Formula	Space group	System	Functional	Total magnetic moment per atom [μB per atom]
Heusler InMnPd2	-	ε_biax = +2% in the (001) plane	LDA (VWN)	1.03
CuF4Ge	C2/c	external pressure of 6 GPa	DFT-r2SCAN	0.17